DFT results

When LiH2I [P2_1/m] (biaxially strained by +1.5% in the (001) plane, cell otherwise fixed) is calculated with HSE06+D3(BJ), the calculated bandgap is 5.79 eV.